Task: estimate the N12 result for RhNb [P4/mmm].
Answer: D(E) averaged from about 0.4 eV below to about 0.4 eV above EF 0.888 states/eV per atom

Q: What does r2SCAN give for substitutional Zn on the Pd site in PdRh7 [Fm-3m] (1 in 4)?
A: The D(E) averaged from about 0.4 eV below to about 0.4 eV above EF is 1.406 states/eV per atom.

Q: What does vdW-DF2 give for AuSrAs [P-6m2]?
A: The D(E) averaged from about 0.4 eV below to about 0.4 eV above EF is 0.205 states/eV per atom.

Q: What does optB86b-vdW give for PtAu2 [I4/mmm]?
A: The D(E) averaged from about 0.4 eV below to about 0.4 eV above EF is 0.492 states/eV per atom.

Q: What does HSE06 give for La6Au3Cd2Cu10Sn9 [C2] (close pair)?
A: The D(E) averaged from about 0.4 eV below to about 0.4 eV above EF is 0.348 states/eV per atom.

Task: estimate the r2SCAN result for CuAg2SbSe4 [I-42m].
Answer: D(E) averaged from about 0.4 eV below to about 0.4 eV above EF 0.285 states/eV per atom

Q: What does PBEsol give for VTi2Zr2N5 [I4mm]?
A: The D(E) averaged from about 0.4 eV below to about 0.4 eV above EF is 0.515 states/eV per atom.

Task: estimate the r2SCAN+D3(BJ) result for V8Nb3Zr [P3m1].
Answer: D(E) averaged from about 0.4 eV below to about 0.4 eV above EF 1.135 states/eV per atom

Task: estimate the r2SCAN+rVV10 result for a neutral Co vacancy in Ti2Co2Ni2GaAl [P-4m2] (32-atom cell).
Answer: D(E) averaged from about 0.4 eV below to about 0.4 eV above EF 0.334 states/eV per atom, spin polarisation near the Fermi level 57.32 %, net μ_spin per cell 12.99 μ_B and maximum local spin moment 1.449 μ_B

Q: What does r2SCAN give for substitutional C on the N site (site 6 of 8) in Al2Zn3Si3N8 [Pm] (1 in 16)?
A: The D(E) averaged from about 0.4 eV below to about 0.4 eV above EF is 0.076 states/eV per atom.

Task: estimate the PBEsol result for the neutral Ga self-interstitial in Ga2AuSe4 [P-42m] (28-atom cell).
Answer: D(E) averaged from about 0.4 eV below to about 0.4 eV above EF 0.227 states/eV per atom

Task: estimate the HSE06 result for a neutral Mo antisite on the vanadium site in MoVTaC2 [R3m] (35-atom cell).
Answer: D(E) averaged from about 0.4 eV below to about 0.4 eV above EF 0.480 states/eV per atom

Task: estimate the LDA result for substitutional Pt on the Ni site in ZrNiGeAs [P4/nmm] (1 in 8).
Answer: D(E) averaged from about 0.4 eV below to about 0.4 eV above EF 0.609 states/eV per atom, spin polarisation near the Fermi level -6.08 % and maximum local spin moment 0.199 μ_B

Q: What does BEEF-vdW give for a neutral O-site vacancy (site 1 of 4) in MnV3O8 [C2] (24-atom cell) (remark: not the ground state)?
A: The D(E) averaged from about 0.4 eV below to about 0.4 eV above EF is 0.347 states/eV per atom, the spin polarisation near the Fermi level is 29.76 %, the net μ_spin per cell is 12 μ_B and the maximum local spin moment is 4.185 μ_B.

Task: estimate the r2SCAN result for substitutional vanadium on the Co site in C15 Co2Nb [Fd-3m] (1 in 16) (remark: doubtful: the average over energy may be far from the value at the Fermi level itself, and can even change the other way).
Answer: D(E) averaged from about 0.4 eV below to about 0.4 eV above EF 1.347 states/eV per atom

Q: What does HSE06+D3(BJ) give for a neutral S antisite on the Pt site (site 3 of 5) in Pt5S5Se3Te2 [P3m1] (45-atom cell)?
A: The D(E) averaged from about 0.4 eV below to about 0.4 eV above EF is 0.197 states/eV per atom.

Q: What does MN15-L give for substitutional Rh on the Si site (6-fold site) in Pt2Si3 [P63/mmc] (1 in 18)?
A: The D(E) averaged from about 0.4 eV below to about 0.4 eV above EF is 0.291 states/eV per atom.

Q: What does HSE06 give for Ba7Al4Ge9 [Fmm2]?
A: The D(E) averaged from about 0.4 eV below to about 0.4 eV above EF is 0.266 states/eV per atom.

Task: estimate the r2SCAN+SOC result for a neutral Ir-site vacancy in IrV6Ge [Pm-3] (32-atom cell).
Answer: D(E) averaged from about 0.4 eV below to about 0.4 eV above EF 1.040 states/eV per atom

Q: What does LDA give for Cd substituting for In in MgSc2In [P4/mmm] (1 in 8)?
A: The D(E) averaged from about 0.4 eV below to about 0.4 eV above EF is 0.940 states/eV per atom.

Q: What does vdW-DF-cx give for substitutional Cd on the In site in InPdCa2 [P4/mmm] (1 in 8)?
A: The D(E) averaged from about 0.4 eV below to about 0.4 eV above EF is 0.525 states/eV per atom.

Q: What does PBEsol give for Zn substituting for Ni (site 1 of 6) in Co5Pt3Ni6 [P3m1] (16.7% Zn)?
A: The D(E) averaged from about 0.4 eV below to about 0.4 eV above EF is 1.089 states/eV per atom, the spin polarisation near the Fermi level is -56.12 %, the net μ_spin per cell is 11.86 μ_B and the maximum local spin moment is 1.847 μ_B.

Q: What does PBEsol give for a neutral Al antisite on the Cu site in Al4Cu [I4/mmm] (25-atom cell) (remark: doubtful: the k-mesh, or the interpolation on it, may be too coarse)?
A: The D(E) averaged from about 0.4 eV below to about 0.4 eV above EF is 0.337 states/eV per atom.

Task: estimate the PBEsol result for neutral H in an interstitial position in Ga3Sr2 [Cmcm] (50-atom cell).
Answer: D(E) averaged from about 0.4 eV below to about 0.4 eV above EF 0.616 states/eV per atom

Task: estimate the HSE06 result for Zr3Ti3CoSeS [P-6].
Answer: D(E) averaged from about 0.4 eV below to about 0.4 eV above EF 0.489 states/eV per atom, shear modulus (VRH average) 88.83 GPa, Young's modulus (Voigt–Reuss–Hill average) 222.2 GPa, max. Γ phonon freq. (computed cell) 298.8 1/cm, ΔE_mix vs. P-62m Zr3Ti3CoSe2 and P-62m Zr3Ti3CoS2 1.128 meV atom⁻¹ and Poisson's ratio from the Hill-averaged bulk and shear moduli 0.251

Task: estimate the HSE06 result for Au6PdTi [C2/m].
Answer: D(E) averaged from about 0.4 eV below to about 0.4 eV above EF 0.410 states/eV per atom

Task: estimate the r2SCAN+SOC result for Ga substituting for Sn (next to 1 Ge and 3 Sn) in Sn5Ge2Si5 [Pm] (1 in 10).
Answer: D(E) averaged from about 0.4 eV below to about 0.4 eV above EF 0.109 states/eV per atom

Q: What does mBEEF give for Nb5Fe4Si4 [I4/m]?
A: The D(E) averaged from about 0.4 eV below to about 0.4 eV above EF is 0.635 states/eV per atom.

Q: What does r2SCAN give for neutral H in an interstitial position in ZnTiSc2N [P4/mmm] (30-atom cell)?
A: The D(E) averaged from about 0.4 eV below to about 0.4 eV above EF is 0.490 states/eV per atom.

Q: What does HSE06 give for the neutral Al self-interstitial in Al7AgLa2 [P-4m2] (30-atom cell)?
A: The D(E) averaged from about 0.4 eV below to about 0.4 eV above EF is 0.362 states/eV per atom.

Task: estimate the WC result for Ir4CrV3Ti8 [Pm-3m].
Answer: D(E) averaged from about 0.4 eV below to about 0.4 eV above EF 1.019 states/eV per atom, spin polarisation near the Fermi level -30.29 %, maximum local spin moment 1.121 μ_B, E_MCA (positive: easy axis, negative: easy plane) 0.000 meV atom⁻¹, magnetocrystalline anisotropy energy density (positive for an easy axis) 0.000 MJ/m³ and atomic orbital magnetic moment (most magnetic element) 0.007 μ_B

Task: estimate the r2SCAN result for a neutral Al-on-Pt antisite in CoPt2Al4 [R-3m] (28-atom cell).
Answer: D(E) averaged from about 0.4 eV below to about 0.4 eV above EF 0.323 states/eV per atom